DFT results

When Sr2N2Cl [C2/c, No. 15] is calculated with hybrid DFT (HSE06) (remark: without LO-TO splitting), the highest zone-center phonon is 1312 cm-1.